Simulation summary

According to diffusion Monte Carlo on cohesion (with LDA's fixed nodes), Sr3SiO5 (I4/mcm, tetragonal) has a cohesive energy by diffusion Monte Carlo of 5.88 eV per atom.
According to r2SCAN, Zr5In3Ga (P63/mcm) has a net magnetic moment of 0.00 μB per atom.
At the r2SCAN level, Ba3AlF9 (Pnma, orthorhombic) shows a net magnetic moment of 0.00 μB per atom.
At the r2SCAN level, BiMg2FeO6 (R3, rhombohedral) shows a formation energy of -1.93 eV per atom.
According to r2SCAN, Nb5Ga3 (I4/mcm, tetragonal) has a mass that the first step takes up as H2 of 0.06 %.
According to AFQMC on the volume (with the RPA's size correction), Li6Ti2O7 (C2/c, monoclinic) has a bulk modulus by AFQMC of 118.4 GPa, a volume by AFQMC of 8.99 Å³ per atom and a correction by AFQMC to the volume of 0.0 %.
At the r2SCAN level, Li3SrPd (P-1, triclinic) shows a formation energy of -0.23 eV per atom.
At the r2SCAN level, CuHg2GaS4 (I-4, tetragonal) shows a shear modulus of 24 GPa and a Young's modulus of 65 GPa.